ordered In0.25Ga0.75As0.5Sb0.5 [R3m] was studied in PET-OMat-S (machine-learned potential), where its lowest zone-centre optic mode frequency (negative when imaginary) equals 22.56 1/cm.